Simulation summary

Formula  Case  Method  Remark  Result
amorphous HfO₂ with 6.7 OH/nm²  reaction O-H* + SiCl4 → O-SiCl3* + HCl, at a gas pressure of 10 Pa, in a 1.19 nm² simulation cell  transition-state theory on HSE06-D3(BJ)//r²SCAN+rVV10  r2SCAN+rVV10 missed its lab check on sticking probabilities; a lower path may exist; an adduct forms first, over the path's highest saddle; one patch of a glass that a learned potential made; the saddle may be that of another motion  Arrhenius activation energy of the reaction from the adsorbed state at 250 °C 0.75 eV; log10 of the first-order rate constant for reaction of the adsorbed species, in s⁻¹, at 250 °C 7.0; log10 of the reverse rate constant in s⁻¹ at 250 °C 6.1; log10 of the reaction probability at 250 °C -1.9
Cu (111), bare  tricarbonyl(trimethylenemethane)ruthenium adsorbed on a full inhibitor layer of 2,2,6,6-tetramethyl-3,5-heptanedione (enol) (bound by Hthd → C11H19O2* + ½ H2; 1.3 per nm²), at a gas pressure of 10 Pa, in a 1.48 nm² simulation cell  transition-state theory on rev-vdW-DF2//r²SCAN+rVV10  not checked against measurements; the inhibitors move aside, over an unknown barrier; with estimated vibrations  log10 of the equilibrium fractional coverage by the intact molecule at 250 °C, ignoring reactions -12.9
H-terminated Ru(0001) with one H atom in every fcc hollow  reaction Ru(dmbd)(CO)3 → Ru(dmbd)(CO)2* + CO* (Ru(dmbd)(CO)3 = tricarbonyl(2,3-dimethylbutadiene)ruthenium), at a gas pressure of 10 Pa, in a 1.01 nm² simulation cell  transition-state theory on optB88-vdW//r²SCAN+rVV10  r2SCAN+rVV10 missed its lab check on sticking probabilities; another reaction may be faster; the saddle may be that of another motion; with estimated vibrations  log10 of the first-order rate constant for reaction of the adsorbed species, in s⁻¹, at 250 °C 5.3
amorphous Si3N4 with 4.3 NH2 and 4.3 NH per nm²  reaction [C6H5O]* + HfCl4 → Cl* + [C6H5O]HfCl3 at a full inhibitor layer of phenol (bound by phenol → C6H5O* + H*; 1.7 per nm²), less one molecule per cell,, 1.16 nm² cell, gas at 10 Pa  transition-state theory on optB88-vdW//r²SCAN+rVV10  not checked against measurements; an unconfirmed saddle; its edge-sharing tetrahedra may be unusually reactive; one patch of a glass that a learned potential made; the slab has a lower form; with estimated vibrations  log10 of the net rate per site in s⁻¹ at 150 °C, for this reaction in the absence of competing ones -12.9; log10 of the net rate per site in s⁻¹ at 250 °C, for this reaction in the absence of competing ones -7.9; log10 of the net rate per site in s⁻¹ at 350 °C, for this reaction in the absence of competing ones -4.6
amorphous MoO₃ slab with a surface OH density of 4.1 per nm², modeling the native oxide on molybdenum  bis(ethylcyclopentadienyl)ruthenium adsorbed on a full inhibitor layer of aniline (bound by aniline + OH* → C6H6N* + H2O; 2.7 per nm²), less one molecule per cell,, lateral cell area: 1.46 nm²  rev-vdW-DF2//r²SCAN+rVV10  not checked against measurements; one patch of a glass that a learned potential made  molecular adsorption energy (negative if bound) -0.84 eV
bare Mo(110)  Mo(CO)6 adsorbed on a full inhibitor layer of 3-hexyne (bound by hexyne → C6H9* + ½ H2; 3.3 per nm²), 1.54 nm² cell  r²SCAN+rVV10  not checked against measurements  molecular adsorption energy (negative if bound) -0.48 eV
dried a-SiO₂ substrate with strained Si exposed at the surface and free OH at 1.4 groups/nm²  reaction [C6H5N]H* + Ru(EtCp)2 → [C6H5N]Ru(EtCp)* + EtCpH (Ru(EtCp)2 = bis(ethylcyclopentadienyl)ruthenium) at a full inhibitor layer of aniline (bound by aniline → C6H6N* + H*; 1.4 per nm²), at a gas pressure of 10 Pa, in a 1.45 nm² simulation cell  transition-state theory on ωB97M-V//r²SCAN+rVV10  not checked against measurements; one patch of a glass that a learned potential made; the slab has a lower form; with estimated vibrations  log10 of the net rate per site in s⁻¹ at 150 °C, for this reaction in the absence of competing ones -30.3; log10 of the net rate per site in s⁻¹ at 250 °C, for this reaction in the absence of competing ones -25.1; log10 of the net rate per site in s⁻¹ at 350 °C, for this reaction in the absence of competing ones -21.6
W(110), with half a layer of O in threefold hollows (2×1)  reaction Mo(CO)6 → Mo(CO)5* + CO*, 1.13 nm² cell, gas at 10 Pa  transition-state theory on r²SCAN+rVV10  this method missed its lab check on sticking probabilities  log10 of the reverse rate constant in s⁻¹ at 250 °C 7.2
Ru(0001) surface covered by disordered RuO₂ with 3.8 OH/nm² (Ru native-oxide model)  reaction AlMe2(OiPr) → AlMe(OiPr)* + Me* (AlMe2(OiPr) = isopropoxodimethylaluminium), at a gas pressure of 10 Pa, in a 1.57 nm² simulation cell  transition-state theory on optB88-vdW//r²SCAN+rVV10  r2SCAN+rVV10 missed its lab check on sticking probabilities; a higher saddle may lie on the way; a lower, reacted state exists; a structure isn't fully relaxed; its electronic state is in doubt; one patch of a glass that a learned potential made; the reference surface relaxed to a lower form  log10 of the reverse rate constant in s⁻¹ at 250 °C 7.8
bare TiN(100)  reaction Ru(EtCp)(NC4H4) → C11H12NRu* + H* (by C-H scission, on the surface's metal atoms; Ru(EtCp)(NC4H4) = (ethylcyclopentadienyl)(pyrrolyl)ruthenium), 1.16 nm² cell  rev-vdW-DF2//r²SCAN+rVV10  r2SCAN+rVV10 missed its lab check on barriers; a structure isn't fully relaxed  ΔETS (vs. separated reactants) -0.28 eV; largest step barrier relative to a minimum on the path 2.04 eV
wurtzite CoO(0001) with 5.7 bridging OH per nm² (a model of cobalt's native oxide), carrying the product of MoOF4 → MoOF3* + F*  reaction MoOF3* + H2 → MoHF3(OH)*, lateral cell area: 1.40 nm²  r²SCAN+rVV10  not checked against measurements; the precursor's own reaction is doubtful  activation barrier from the adsorbed state 1.59 eV; ΔETS (vs. separated reactants) 1.50 eV; reaction energy from the separated reactants to the adsorbed products 0.84 eV
amorphous Al₂O₃ with 7.2 OH/nm²  reaction MoCl5 → MoCl4* + Cl* at a full inhibitor layer of FC6H4NH2 (bound by FC6H4NH2 + OH* → C6H5NF* + H2O; 3.6 per nm²), less one molecule per cell,, lateral cell area: 1.11 nm²  rev-vdW-DF2//r²SCAN+rVV10  not checked against measurements; an unconfirmed saddle; one patch of a glass that a learned potential made; the slab has a lower form  ΔETS (vs. separated reactants) -0.06 eV; activation barrier from the adsorbed state 0.76 eV; inhibitor-induced shift in transition-state energy (inhibited minus uninhibited surface, each at its best site) 1.35 eV